Simulation summary

Calculations on AuCu3-type YIn3 (space group Pm-3m) (+1% biaxial strain in the (001) plane) with DFT (LDA) yield a density of states within about 0.2 eV of the Fermi level of 0.439 states/eV per atom, a mean Fermi velocity of 7.407 10⁵ m/s, an energy relative to the unstrained cell of 1.969 meV/atom and a mean in-plane stress, positive in tension of 1.221 GPa. With DFT-r2SCAN, we obtain for ScAlGaN3 (space group P3m1) a volume of 10 Å³ per atom.